DFT results

With r²SCAN, we obtain for an O atom (bonded to 1 In, 1 Ga and 1 Zn at 1.83 to 2.18 Å) in am-InGaZnO4 (defect-free, quenched sample 2) (remark: such values missed their lab check; a learned potential made the glass) an oxygen-17 quadrupolar coupling C_Q of 3.85 MHz and an EFG asymmetry parameter η of 0.87.